Formula & System & Method & Remark & Result \\
\hline
MoHCp2 adsorbed on Mo/N-terminated β-Mo2N(001) & - & rev-vdW-DF2 & - & Bader net charge Q$_{ads}$ -0.96 e; adsorption-induced work function shift Δφ for a surface area of 1.62 nm² per adsorbate -0.47 eV; highest harmonic vibrational frequency of the adsorbate 3153 cm^-1 \\
H$_2$ on F/Mo(321) at an F precoverage of 10.8 atoms/nm² & periodic surface cell of 1.11 square nanometres & rev-vdW-DF2 & - & Bader net charge Q$_{ads}$ 0.01 e; ΔΦ$_{ads}$ -0.02 eV; highest harmonic vibrational frequency of the adsorbate 4272 cm^-1 \\
CF$_2$(ads) on clean Ta(110) & 0.81 intact molecules per nm² & r²SCAN+rVV10 & at best metastable, as a reacted form is lower in r2SCAN+rVV10 & sum of the net atomic Bader charges over the adsorbate -1.18 e; change in work function on adsorption (ΔΦ) -0.09 eV \\
benzotriazole adsorbed on bare θ-TaN(0001), ending in Ta & 1.12 intact molecules per nm² & r²SCAN+rVV10 & the surface is metastable, as it has a lower form & sum of the net atomic Bader charges over the adsorbate -2.77 e; change in work function on adsorption (ΔΦ) -1.51 eV \\
CCH$_2$CH$_2$CH(O)CHC_ads on tungsten (110) & - & rev-vdW-DF2 & - & Bader net charge Q$_{ads}$ -2.61 e; adsorption-induced work function shift Δφ for a surface area of 1.14 nm² per adsorbate -0.77 eV; highest harmonic vibrational frequency of the adsorbate 2994 cm^-1 \\
MoCl adsorbed on Si-terminated Mo3Si(110) & - & rev-vdW-DF2 & - & Bader net charge Q$_{ads}$ 0.05 e; adsorption-induced work function shift Δφ for a surface area of 1.35 nm² per adsorbate 0.42 eV; highest harmonic vibrational frequency of the adsorbate 376 cm^-1 \\
acetic acid adsorbed on amorphous HfO2 with 6.7 OH per nm² & 0.84 intact molecules per nm² & r²SCAN+rVV10 & one small patch, and a learned potential made the glass & sum of the net atomic Bader charges over the adsorbate -0.04 e; change in vacuum level on adsorption -0.20 eV \\
In(NMe2)3 adsorbed on hydroxylated β-Ga2O3(010), with 5.8 terminal OH and 5.8 bridging OH per nm² & 0.73 intact molecules per nm² & r²SCAN+rVV10 & at best metastable, as a reacted form is lower in r2SCAN+rVV10; a bond of the surface opens & sum of the net atomic Bader charges over the adsorbate 0.24 e; change in vacuum level on adsorption -0.35 eV \\
Ru(cyclo[C(CH(CH2)(CH3))CHCHC(CH3)CHCH]) adsorbed on Ru(10-15) & - & rev-vdW-DF2 & - & Bader net charge Q$_{ads}$ -0.39 e; adsorption-induced work function shift Δφ for a surface area of 1.69 nm² per adsorbate -0.70 eV; highest harmonic vibrational frequency of the adsorbate 3080 cm^-1 \\
TiF$_4$* on Si-terminated C54-TiSi$_2$(111) precovered by Ti* at 17.6 nm⁻² & periodic surface cell of 1.36 square nanometres & rev-vdW-DF2 & the program warned about an electronic state & Bader net charge Q$_{ads}$ -1.89 e; ΔΦ$_{ads}$ 0.26 eV; highest harmonic vibrational frequency of the adsorbate 431 cm^-1 \\
Al/Co-terminated CoAl(110) with adsorbed CH$_3$C(N)N & - & rev-vdW-DF2 & - & Bader net charge Q$_{ads}$ -2.10 e; adsorption-induced work function shift Δφ for a surface area of 0.91 nm² per adsorbate -0.52 eV; highest harmonic vibrational frequency of the adsorbate 3036 cm^-1 \\
CH$_3$CH$_2$CH$_2$CH$_2$ adsorbed on the Si-terminated CoSi$_2$(111) surface & - & rev-vdW-DF2 & - & Bader net charge Q$_{ads}$ -0.57 e; adsorption-induced work function shift Δφ for a surface area of 1.12 nm² per adsorbate -0.33 eV; highest harmonic vibrational frequency of the adsorbate 3011 cm^-1 \\
BHF_ads on rhodium (111) & - & rev-vdW-DF2 & some starts fell apart, so it may be short-lived & Bader net charge Q$_{ads}$ 0.14 e; adsorption-induced work function shift Δφ for a surface area of 1.01 nm² per adsorbate 0.08 eV; highest harmonic vibrational frequency of the adsorbate 2446 cm^-1 \\
NiCp2 adsorbed on bare Si(100), with buckled dimers (p(2×2)) & coverage 0.85 per nm², intact & r²SCAN+rVV10 & partly dissociated, with a bond stretched by over 18% & sum of the net atomic Bader charges over the adsorbate -0.69 e; change in vacuum level on adsorption -0.85 eV; absolute value of the Hirshfeld magnetic moment on the adsorbate 0.02 μ_B \\
ClF adsorbed on α-cristobalite SiO$_2$(101) with 4.9 × 10¹⁴ single silanols per cm² & 0.61 intact molecules per nm² & r²SCAN+rVV10 & - & sum of the net atomic Bader charges over the adsorbate -0.11 e; change in vacuum level on adsorption 0.11 eV \\
C2H2 adsorbed on Si-terminated tetragonal MoSi2(112) precovered with 7.3 Si per nm² & 1.24 nm² cell & rev-vdW-DF2 & the surface itself rearranges; the layer rearranges into a lower form than its reference; the search may have missed a lower arrangement of the layer & Bader net charge Q$_{ads}$ -1.36 e; ΔΦ$_{ads}$ -0.25 eV; highest harmonic vibrational frequency of the adsorbate 3019 cm^-1 \\